Calculated properties

| Formula | Space group | Method | Result |
|---|---|---|---|
| Ti2Ir5Pt | Pbam | DFT (r2SCAN) | volume-normalized absorption cross section of a small nanosphere in water (400–700 nm) 5.5 μm²/μm³; volume-normalized absorption cross section of a small nanosphere in water (700–1350 nm) 3.6 μm²/μm³ |
| Mg3Rh2PtZn3 | P-62m | DFT (r2SCAN) | DOS at the Fermi level (SOC included) 0.33 per eV per atom; spin-orbit-corrected cohesive energy E_coh 3.23 eV per atom |